Computed values

[HSE06] MgO (#225), Fe replacing Mg, charge -1, spin 3/2, about D2h symmetry, nucleus: Mg with 6 O at 2.00 to 2.11 Å, 4.22 Å from the atom with the most spin, mean of 4 alike (remark: the isotropic part lacks core polarization): smallest-magnitude principal value of the ²⁵Mg hyperfine tensor = -0.64 MHz, magnesium-25 hyperfine interaction along the principal axis of second-strongest coupling = -0.64 MHz, largest-magnitude ²⁵Mg A-tensor eigenvalue = -0.94 MHz